Crystal & System & Theory & Shortest Cl_ads–Cu_surf bond distance [angstrom] \\
\hline
atomic chlorine on the bare Cu(110) surface & coverage 0.93 per nm² & rev-vdW-DF2 & 2.26 \\